* molecularly adsorbed 1,3-cyclopentadiene on Ru(10-15): optB88-vdW//rev-vdW-DF2 (remark: the same calculation in rev-vdW-DF2 missed its lab check) adsorption energy (negative values indicate binding) -2.75 eV, formation energy ΔE_f with respect to gaseous CH4 and H2 3.22 eV
* h-BN-like GaN with 8.33% Lu substitution on the cation sublattice, layers constrained to be planar, epitaxially strained to the (0001) plane of the wurtzite phase at -3% biaxial strain, single Ga44Lu4N48 SQS: r2SCAN+rVV10 Bader charge of Ga (average) 1.64 e, Bader charge of Lu (average) 2.00 e, Bader charge of N (average) -1.67 e
* gas-phase reaction HfCpCl3 + Si(CH3)(OSiH3)3 → Hf(CH3)CpCl2 + SiCl(OSiH3)3, second reactant: a molecular model of a methyl; surface modeled: a low-k organosilicate: ωB97X-D3(BJ) (remark: another of the model's groups binds in the highest saddle, which may lie too low) activation entropy at 298 K and 1 bar relative to the separated reactants on the singlet surface -251.7 J/(mol K), ZPE correction to the singlet barrier height measured from the isolated reactants 7.4 kJ mol⁻¹
* Al on free-standing pristine 1L 1H-WSe2 under +2% biaxial strain (tensile): r2SCAN+rVV10 (remark: this method missed its lab check) −ΔE_ads at the most stable site, relative to the free atom 1.22 eV, energy change on moving one Al atom from the bulk to its most stable site 2.51 eV
* gas-phase dissociative ionization e⁻ + Hf(EtCp)(NMe2)3 → Hf(NMe2)3⁺ + EtCp + 2 e⁻: ωB97M-V//ωB97X-D3(BJ) (remark: not checked against measurements) thermodynamic threshold energy at 0 K 9.68 eV
* bare Cu(111) surface, TaCl5 adsorbed on a full inhibitor layer of butanethiol (bound by BuSH → C4H9S* + ½ H2; 6.1 per nm²), 1.48 nm² surface unit cell, gas-phase pressure of 10 Pa: transition-state theory on optB88-vdW//r2SCAN+rVV10 (remark: not checked against measurements; with estimated vibrations) log10(equilibrium coverage) of the molecularly adsorbed species at 400 °C, as a fraction of sites and with reactions neglected -8.8
* B_Si–H complex near the Si(001)/SiO2 interface, 3.7 angstroms inside the silicon from interface 1: HSE06 (remark: one site in one model) total spin magnetic moment (q = 0) 0.00 μB
* *SiCl2F → *SiClF + *Cl on NiSi2(111) (Si-terminated): rev-vdW-DF2 (remark: not checked against measurements) energy of reaction with all species adsorbed separately 0.13 eV
* complexed product pair [Si(OCH2)(OCH3)2(CH2CH2CH3)···Si(OH)(OSiH3)3] from the reaction of Si(OCH3)3(CH2CH2CH3) with Si(O)(OSiH3)3 in the gas phase, doublet; second reactant: a molecular model of a non-bridging oxygen, which is an Si-O radical; surface modeled: silica: ωB97X-D3(BJ) ΔS(298 K, 1 bar) relative to separated reactants -232.7 J/(mol K), Hirshfeld charge of the first reactant fragment 0.29 e, net spin population (α − β) on the first reactant moiety 0.97
* bulk cubic (Fm-3m) HfO2: LDA on r2SCAN+rVV10 geometries (remark: not checked against measurements) ΔE vs. bulk monoclinic (P21/c) 166.0 meV per cation
* product complex for the gas-phase ligand-exchange reaction Zn(C2H5)2 + AlH3 → ZnH(C2H5) + AlH2(C2H5), singlet spin state: PBE0-D3(BJ)//ωB97X-D3(BJ) (remark: not checked against measurements) ΔH(298 K) relative to separated reactants -129.7 kJ mol⁻¹
* F dopant at the O site of amorphous In-Ga-O with cation ratio In:Ga = 1:1, threefold O site in the pristine host, with Ga at 1.83 Å and In at 2.11 and 2.16 Å: r2SCAN (remark: a learned potential made the glass; not checked against measurements; one site in one model) O-vacancy filling reaction energy vs. ½F2 (q_empty = 0, q_filled = +1, E_F at CBM, favorable below zero) -4.82 eV, O-vacancy filling reaction energy vs. ½F2 (q_empty = +2, q_filled = +1, E_F at CBM, favorable below zero) -5.25 eV